compound, case, theory, remark, change in work function on coating [eV]
clean Ti(0001), "ordered monolayer of the carboxylic acid C5H10O2 (R-COOH → RCOO* + ½ H2, R = butyl), 4.49 molecules per nm², 1 per cell", r2SCAN+rVV10 on rev-vdW-DF2 geometries, "this kind of calculation missed its lab check; r2SCAN+rVV10's magnetism here may be an artefact; such changes were mostly too negative; a carboxylate has bent over, and binds through its carbon too; without spin, though the layer may be magnetic", -1.70